Formula  Space group  Case  Theory  Result
Ti2WAgAl8  P4mm  Cd_Al (next to 8 Al and 4 W), substitution level 1/16  MS0  N(E) within ~0.4 eV of E_F 0.530 states/eV per atom
AuBS2  P21  -  PET-OMat-S (machine-learned potential)  volume per atom 18 Å³ per atom
Si5C  P-4m2  -  HSE06  N(E) within ~0.4 eV of E_F 0.016 states/eV per atom
(101) Mn4FeNi5 surface  P4/mmm  10.7 Å thick layer  HSE06  N(E) within ~0.2 eV of E_F 0.177 states/eV per atom; maximum spin magnetic moment on a single atom 4.268 μ_B